DFT results

According to DD-RSH-CAM, tetragonal Rb₂Sc₂F₄Br₃Cl [No. 107] (biaxial ε_∥ = -1.5%, (001) plane) has a calculated E_gap of 7.81 eV. According to HSEsol, tetragonal GeSi₁₁ [No. 115] has a calculated E_gap of 1.03 eV.